formula & space group & theory & estimated Stokes shift of the Eu²⁺ emission [eV] & estimated Eu(II) PL linewidth at T = 300 K [meV] \\
\hline
CsCaThF7 & Amm2 & an estimate of Eu²⁺'s light (r2SCAN+U ΔSCF and a learned potential's force constants) & 0.44 & 276 \\
strontium fluoroiodide & P4/nmm, No. 129 & an estimate of Eu²⁺'s light (r2SCAN+U ΔSCF and a learned potential's force constants) & 0.16 & 154 \\